With DFT-r2SCAN, we obtain for the (100) facet of tetragonal LaPtBN (P4/nmm) (d_slab = 7.6 Å) a mean distance to the closest neighbouring atom of 1.888 Å, a separation of the film's two opposite outermost atomic planes of 5.964 Å and a shortest interatomic contact of 1.409 Å.
Calculations on the (100) facet of tetragonal MgCdZn2O4 (I-4m2) (d_slab = 11.1 Å) with DFT-HSE06 yield a mean distance to the closest neighbouring atom of 2.101 Å, a separation of the film's two opposite outermost atomic planes of 9.168 Å and a shortest interatomic contact of 2.024 Å.
With DFT-r2SCAN, we obtain for the (100) facet of tetragonal SrAu2Sn2 (P4/nmm) (d_slab = 4.6 Å) a mean distance to the closest neighbouring atom of 2.817 Å, a separation of the film's two opposite outermost atomic planes of 3.031 Å and a shortest interatomic contact of 2.706 Å.
Calculations on the (010) facet of monoclinic RhBi2 (d_slab = 13.6 Å) with DFT-r2SCAN yield a mean distance to the closest neighbouring atom of 2.671 Å, a separation of the film's two opposite outermost atomic planes of 12.34 Å and a shortest interatomic contact of 2.590 Å.